Simulation summary

GaAl4P5 (I-4), -1.6% biaxial strain in the (001) plane by DFT (PBEsol) (remark: without LO-TO splitting) -> ω_max(Γ) 446 cm⁻¹
rhombohedral ordered CdS0.25Se0.25Te0.5 (#160), biaxially strained by +1% in the (0001) plane, cell otherwise fixed by Stillinger-Weber (force field) (remark: without LO-TO splitting) -> ω_max(Γ) 337 cm⁻¹